Computed values

With r2SCAN meta-GGA, we obtain for orthorhombic YSO [Cmce, #64] (remark: doubtful) a mean electron mass of 0.54 m_e. With r2SCAN meta-GGA, we obtain for cubic MnTiF₆ [Fm3̄m, #225] (remark: doubtful) a mean electron mass of 3.50 m_e.